DFT results

r²SCAN run on Am2CuKS4 in Cmcm finished: volume = 23.9 Å³ per atom
r²SCAN run on Sn4Au2Co in C2/m finished: volume = 21.7 Å³ per atom